Computed values

Na₂Nb₂Se₃S (P3m1) | DFT-r2SCAN | calculated Eg (direct) 1.069 eV
ScHfIr₂ (Immm) | HSE12s | calculated band gap 0.00 eV
Mg₂Hf₂ZnCd₃ (Fmmm) | GAM | mean atomic volume 20.9 Å³/atom
MgYPt2 (Fm-3m), (110) surface, 9.4 Å film | DFT-PBEsol | DOS within ~0.2 eV of EF 0.464 states/eV per atom